DFT results

With DFT (PBEsol), we obtain for Cu<sub>2</sub>P (#225) a volume of 13.2 Å³ per atom.
With r2SCAN-L, we obtain for SrCa<sub>2</sub>PbTe<sub>3</sub>Se (#6) a volume of 32.7 Å³ per atom.
Calculations on Ti3Ni2PdGe3 (Amm2) with DFT (PBEsol) yield a volume of 14.1 Å³ per atom.
Calculations on Ta2Se3 (P21/m) (-2% biaxial strain in the (010) plane) with PET-OMat-S (machine-learned potential) yield a volume of 20.0 Å³ per atom.
With MS-PBEl, we obtain for BSiGeP (#9) a volume of 16.1 Å³ per atom.
Calculations on KTlPb<sub>2</sub>Cl<sub>6</sub> (#146) with DFT-LDA (remark: doubtful: it relaxed to a cell whose proportions differ from the given one's by over 8%) yield a volume of 29.9 Å³ per atom.
With r2SCAN+D3(BJ), we obtain for HfTiN<sub>2</sub>Br<sub>2</sub> (#10) a volume of 17.2 Å³ per atom.
Calculations on GaAl<sub>2</sub>BP<sub>4</sub> (#160) (+2.4% biaxial strain in the (0001) plane) with DFT (PBEsol) yield a volume of 18.8 Å³ per atom.